Simulation summary

Calculations on rhombohedral CoFe<sub>3</sub>O<sub>24</sub>P<sub>6</sub>Sb<sub>2</sub> [R3, #146] with r2SCAN+U shifted to the HSE06 gap yield a long-wavelength refractive index of 1.84, an ε<sub>inf</sub> of 3.37, a refractive index at 589 nm of 1.91, a static electronic birefringence of 0.021, a Δn(589 nm) of 0.008 and a threshold energy for direct absorption of 1 per micrometer of 2.78 eV.
Calculations on RhSbTe [P21/c] with DFT (r2SCAN) yield a per-atom electron population of the occupied Rh(4d) states of 8.3, an occupied Rh 4d band center relative to the Fermi level of -3.08 eV, a per-atom electron population of the occupied Sb(5s) states of 1.7, an occupied Sb 5s band center relative to the Fermi level of -9.73 eV, a per-atom electron population of the occupied Sb(5p) states of 3.1 and an occupied Sb 5p band center relative to the Fermi level of -3.59 eV.